Calculations on NbMo2Se4Te2 in #187 (+1.6% uniaxial deformation along [11-20]) with PBEsol+DMFT yield a maximum dynamically screened moment of a d shell in the paramagnetic state of 0.266 Bohr magnetons, a largest instantaneous d-shell magnetic moment of 1.768 Bohr magnetons and a mass enhancement factor of 1.125. With PBEsol+DMFT, we obtain for FeCo2Pt5 in #38 a maximum dynamically screened moment of a d shell in the paramagnetic state of 2.802 Bohr magnetons and a largest instantaneous d-shell magnetic moment of 2.966 Bohr magnetons. Calculations on CoPt2Pd2 in #139 with PBEsol+DMFT yield a maximum dynamically screened moment of a d shell in the paramagnetic state of 1.374 Bohr magnetons, a largest instantaneous d-shell magnetic moment of 1.841 Bohr magnetons and a mass enhancement factor of 2.090. Calculations on MoPt4 in #87 (+2.4% isotropic strain within the (001) plane) with PBEsol+DMFT yield a maximum dynamically screened moment of a d shell in the paramagnetic state of 0.143 Bohr magnetons, a largest instantaneous d-shell magnetic moment of 1.807 Bohr magnetons and a mass enhancement factor of 1.044. Calculations on wolframite-type MnMoO4 in #13 (-1.5% isotropic strain within the (001) plane) with PBEsol+DMFT yield a maximum dynamically screened moment of a d shell in the paramagnetic state of 4.729 Bohr magnetons and a largest instantaneous d-shell magnetic moment of 4.758 Bohr magnetons. Calculations on L10 RhMn in #123 with PBEsol+DMFT yield a maximum dynamically screened moment of a d shell in the paramagnetic state of 3.104 Bohr magnetons and a largest instantaneous d-shell magnetic moment of 3.395 Bohr magnetons. With PBEsol+DMFT, we obtain for NiAg2 in #12 (at 16 GPa) a maximum dynamically screened moment of a d shell in the paramagnetic state of 0.289 Bohr magnetons, a largest instantaneous d-shell magnetic moment of 0.987 Bohr magnetons and a mass enhancement factor of 2.028. Calculations on KRuO3 in #148 with PBEsol+DMFT yield a maximum dynamically screened moment of a d shell in the paramagnetic state of 0.282 Bohr magnetons, a largest instantaneous d-shell magnetic moment of 1.654 Bohr magnetons and a mass enhancement factor of 1.288.